{"formula": "unsupported (100) nanosheet comprising 6 cationic layers of antipolar Pbca-ZrO2", "case": "indices for (a, b, c) = (10.1, 5.3, 5.1) Å, 4 H2O(ads) per 27 Å² on each side", "xc": "one-shot HSE06 on r2SCAN+rVV10 orbitals and geometries", "remark": "the same calculation in r2SCAN+rVV10 missed its lab check", "surface energy (mean of both faces, relative to the crystal and free H2O at 0 K) [J/m2]": -0.6, "energy change from the bare film (per H2O taken up, negative if favorable) [eV]": -0.996}
{"formula": "free-standing (001) slab of polar orthorhombic (Pca21) HfO2 with 3 cation layers", "case": "c as the polar axis, uptake of 2 H2O per surface plus transfer of 1 H⁺ from the positive to the negative surface, cell area 26 Å²", "xc": "r2SCAN+rVV10", "remark": "not checked against measurements", "surface energy (mean of both faces, relative to the crystal and free H2O at 0 K) [J/m2]": -0.2, "energy relative to the bulk monoclinic (P21/c) phase and free H2O at 0 K [meV per cation]": -54.1, "energy of the crystal that it was cut from relative to the bulk monoclinic (P21/c) phase [meV per cation]": 44.8, "energy change from the bare film (per cell, taking up H2O, negative if favorable) [eV]": -9.403}
{"formula": "free-standing rutile (P42/mnm) TiO2(001) slab with 10 cation layers", "case": "clean surface", "xc": "one-shot HSE06 on r2SCAN+rVV10 orbitals and geometries", "remark": "not checked against measurements", "surface energy (mean of both faces) [J/m2]": 1.3}
{"formula": "t-Hf0.5Zr0.5O2 (110) slab in vacuum (P42/nmc, 8 cation layers)", "case": "indexing cell: 3.6 × 3.6 × 5.2 Å, cation order: alternating Hf/Zr planes, H2O coverage: 2 per 26 Å² cell on each face", "xc": "one-shot HSE06 on r2SCAN+rVV10 orbitals and geometries", "remark": "the same calculation in r2SCAN+rVV10 missed its lab check; it may have no barrier to the lower form; only metastable", "surface energy (mean of both faces, relative to the crystal and free H2O at 0 K) [J/m2]": -0.1, "energy change from the bare film (per H2O taken up, negative if favorable) [eV]": -1.434}
{"formula": "unsupported w-GaN(11-20) film (P6_3mc, 10 cation layers)", "case": "4 H2O(ads) per side per cell, cell area 29 Å²", "xc": "PBEsol on r2SCAN+rVV10 geometries", "remark": "the same calculation in r2SCAN+rVV10 missed its lab check", "surface energy (mean of both faces, relative to the crystal and free H2O at 0 K) [J/m2]": -1.4, "energy change from the bare film (per H2O taken up, negative if favorable) [eV]": -1.476}
{"formula": "orthorhombic nickel monosilicide(111) surface", "sg": "Pnma, no. 62", "case": "outer planes as cut: Ni/Ni/Si/Ni at depths of 0.0/0.3/1.0/1.2 Å, axes: 5.2 × 3.4 × 5.6 Å", "xc": "rev-vdW-DF2", "remark": "not checked against measurements", "surface energy (at mid-range chemical potentials) [J/m2]": 2.2, "surface energy (Si-poor limit) [J/m2]": 2.1, "surface energy (Si-rich limit) [J/m2]": 2.2}
{"formula": "CuAl", "sg": "C2/m", "case": "(310) surface, outer planes as cut: Cu/Al/Cu/Al at depths of 0.0/0.2/0.6/0.9 Å, axes: 12.1 × 4.1 × 6.9 Å", "xc": "rev-vdW-DF2", "remark": "not checked against measurements", "surface energy (at mid-range chemical potentials) [J/m2]": 1.7, "surface energy (Al-poor limit) [J/m2]": 1.7, "surface energy (Al-rich limit) [J/m2]": 1.7}
{"formula": "cubic lead(332) surface", "sg": "Fm-3m, no. 225", "case": "vicinal to (111), no surface reconstruction", "lab value": "Pb (Fm-3m): mean surface energy = 0.56 J/m² (generally measured just below the melting point)", "xc": "LDA on rescaled PBEsol geometries", "remark": "not checked against measurements", "surface energy [J/m2]": 0.5}